DFT results

[GGA-PBEsol] MgSiSb2 in I-42d (remark: doubtful): mean electron mass = 0.37 m_e
[GGA-PBEsol] ZrRb2Br6 in Fm-3m, No. 225 (remark: doubtful): mean electron mass = 1.37 m_e
[GGA-PBEsol] AuCsTe in Cmcm, No. 63: mean electron mass = 0.45 m_e
[WC] BiHgSrNa in F-43m, No. 216 (remark: doubtful: the gap is so narrow that the bands may be inverted): mean electron mass = 0.17 m_e
[optB88-vdW] LiNbO3-type TiMgO3 in R3c, No. 161 (remark: doubtful): mean electron mass = 1.86 m_e
[r2SCAN+D3(BJ)] SiGeSe2S2 in P21, No. 4, 2 + 2 superlattice: mean electron mass = 0.86 m_e
[GGA-PBEsol] Rb2TeSeS4 in P1, No. 1: mean electron mass = 0.87 m_e
[r²SCAN] AgLi3H4Se2S2 in P1, No. 1, 1 + 1 superlattice: mean electron mass = 0.41 m_e
[r²SCAN] SnMgPAs in Cc, No. 9: mean electron mass = 0.13 m_e
[GGA-PBEsol] Bi2HgZnSr2Na2 in P-4m2, No. 115, 3 + 3 superlattice (remark: doubtful: the gap is so narrow that the bands may be inverted): mean electron mass = 0.19 m_e
[r2SCAN+rVV10] Tl2PbCaSe2Br2 in R3m, No. 160, 1 + 1 superlattice: mean electron mass = 0.53 m_e
[r²SCAN] AuAgLi2P4 in P1, No. 1, 1 + 1 superlattice: mean electron mass = 0.43 m_e